Calculated properties

[harmonic transition-state theory on RPBE//rev-vdW-DF2] the reaction MoOF4* → MoOF3* + F* on Mo(110) precovered with 10.7 F per nm², 1.12 nm² cell (remark: the layer has a lower arrangement that the search missed; the layer rearranges into a higher form than its reference, and a lower one may exist; may be too fast, as any rise to the separated fragments isn't counted): log10 of the reactive uptake coefficient at 300 °C, excluding site blocking by the layer = -2.4
[harmonic transition-state theory on optB88-vdW//rev-vdW-DF2] O₃(a) → O₂(a) + O(a) on Ru(10-15) precovered with 1.2 2,4-dimethylpentadienyl/nm², 1.69 nm² cell, dmpd: 2,4-dimethylpentadienyl (remark: the same calculation in rev-vdW-DF2 missed its lab check on clean surfaces' barriers; no saddle was found on the path): log10 of the reactive uptake coefficient at 300 °C, excluding site blocking by the layer = 0.0
[harmonic transition-state theory on RPBE//rev-vdW-DF2] bond-breaking step CH₃CH₂I* → C₂H₅* + I* on chlorine-precovered iridium (111), 7.8 Cl nm⁻², surface cell area 1.03 nm² (remark: the barrier may be too high, as the path starts above the reactants' lowest state; the layer rearranges into a higher form than its reference, and a lower one may exist; the search may have missed a lower arrangement of the layer; a lower path, on which other bonds change too, may exist): log10 of the reactive uptake coefficient at 300 °C, excluding site blocking by the layer = -29.5
[harmonic transition-state theory on optB88-vdW//rev-vdW-DF2] reaction Cu(P(CH3)3)(Cp)* → Cu(cyclo[CCHCHCHCH])(P(CH3)3)* + H* on Al-terminated θ-CuAl2(001) precovered with 6.0 C2H5 per nm², surface cell area 1.83 nm² (remark: the same calculation in rev-vdW-DF2 missed its lab check on clean surfaces' barriers; the barrier may be too high, as the path starts above the reactants' lowest state; the surface itself rearranges; the layer rearranges into a higher form than its reference, and a lower one may exist; the search may have missed a lower arrangement of the layer; may be too fast, as any rise to the separated fragments isn't counted): log10 of the reactive uptake coefficient at 300 °C, excluding site blocking by the layer = -24.7
[harmonic transition-state theory on optB88-vdW//rev-vdW-DF2] dissociation of adsorbed N₂H₄ into adsorbed NH₂NH and H on the Rh(211) surface precovered with 1.7 MeCp ligands per nm², surface cell area 1.78 nm² (remark: the same calculation in rev-vdW-DF2 missed its lab check on clean surfaces' barriers; the layer has a lower arrangement that the search missed; any barrier to entering the layer is left out): log10 of the reactive uptake coefficient at 300 °C, excluding site blocking by the layer = 0.0
[harmonic transition-state theory on RPBE//rev-vdW-DF2] dissociation of MoF₅* into MoF₄* and F* on the Si-terminated (112) surface of tetragonal MoSi₂ precovered with 16.9 Si/nm², surface cell area 1.24 nm² (remark: the layer has a lower arrangement that the search missed; the surface itself rearranges; counts from the reactant's rearranged layer; no saddle, as the path falls straight to the products; may be too fast, as any rise to the separated fragments isn't counted): log10 of the probability of reaction per surface impingement from the gas at 300 °C = 0.0